Calculated properties

formula & space group & theory & remark & result \\
\hline
PtCuZn3Sn2 & P63/mmc & r²SCAN & - & plasma frequency ω_p 5.54 eV; RMS Fermi velocity 9.15 ×10⁵ m/s; interconnect figure of merit ρλ 16.5 ×10⁻¹⁶ Ω m²; minimum plasma frequency 4.16 eV; highest plasma frequency ω_p in any direction 6.11 eV; figure of merit ρλ along the optimal transport axis 14.0 ×10⁻¹⁶ Ω m² \\
VPd6Sb & P4/mmm & r²SCAN & - & V 3d electron count per atom (filled states) 3.6; occupied V 3d band centre relative to E_F -1.90 eV; Pd 4d electron count per atom (filled states) 9.3; occupied Pd 4d band centre relative to E_F -3.08 eV; Sb 5s electron count per atom (filled states) 1.6; occupied Sb 5s band centre relative to E_F -9.98 eV \\
K4In2Si8O21 & P21/c & r²SCAN & - & Si–O nearest-neighbor distance 1.58 Å; In–O nearest-neighbor distance 2.06 Å; K–O nearest-neighbor distance 2.68 Å \\
NbNiIrGa & I-4m2 & r²SCAN & - & ρλ figure of merit along the worst transport axis 66.6 ×10⁻¹⁶ Ω m²; transport spin polarisation 45 % \\
monoclinic AlNbO4 & C2/m & GW (G0W0@r2SCAN) & - & computed E_g (direct) 5.67 eV; QP weight at the VBM 0.76; CBM quasiparticle weight Z 0.80; computed band-gap energy (incl. SOC) 5.44 eV; computed min. direct gap (incl. SOC) 5.67 eV \\
Sc4HfZn5 & P4/mmm & r²SCAN & - & Hf–Zn nearest-neighbor distance 2.86 Å; Sc–Zn nearest-neighbor distance 2.87 Å \\
Y2PtAu3Ga4 & P-4m2 & r²SCAN & - & imaginary part of the dielectric constant due to interband transitions at 0.5 eV 67; imaginary part of the dielectric constant due to interband transitions at 0.75 eV 42; imaginary part of the dielectric constant due to interband transitions at 1 eV 27; imaginary part of the dielectric constant due to interband transitions at 1.25 eV 20; imaginary part of the dielectric constant due to interband transitions at 1.5 eV 17; imaginary part of the dielectric constant due to interband transitions at 2 eV 15 \\
perovskite NdCrO3 & - & r2SCAN+U & - & K/G 1.94; P-wave velocity V_P 6.81 km/s; transverse sound velocity 3.77 km/s; Debye velocity 4.20 km/s; θ_Debye 553 K; minimum lattice thermal conductivity κ_min 1.6 W/m-K \\
Pd3VTe8 & C2/m & r2SCAN+rVV10 & - & Pd 4d partial density of states at the Fermi level per eV per Pd atom 0.21; V 3d partial density of states at the Fermi level per eV per V atom 1.41; Te 5s partial density of states at the Fermi level per eV per Te atom 0.022; Te 5p partial density of states at the Fermi level per eV per Te atom 0.41 \\
Ga2AtBr & C2/m & r2SCAN+rVV10 & - & electron effective mass parallel to the layers 0.34 m_0; electron effective mass for density of states calculations 0.46 m_0; effective conduction band density of states (300 K) 7.7e+18 per cm³; energy separation between the two lowest conduction bands 0.17 eV; hole effective mass m_h* 0.24 m_0; in-plane hole mass 0.16 m_0 \\
Ti5MoBi2 & I4/mmm & r²SCAN & metallic, and in good metals electrons carry most of the heat & K/G 2.05; P-wave velocity V_P 4.92 km/s; transverse sound velocity 2.68 km/s; Debye velocity 2.99 km/s; θ_Debye 337 K; minimum lattice thermal conductivity κ_min 0.82 W/m-K \\
Y2ScPt7P3 & I-4m2 & r²SCAN & - & imaginary part of the dielectric constant due to interband transitions at 0.5 eV 26; imaginary part of the dielectric constant due to interband transitions at 0.75 eV 19; imaginary part of the dielectric constant due to interband transitions at 1 eV 22; imaginary part of the dielectric constant due to interband transitions at 1.25 eV 28; imaginary part of the dielectric constant due to interband transitions at 1.5 eV 23; imaginary part of the dielectric constant due to interband transitions at 2 eV 23 \\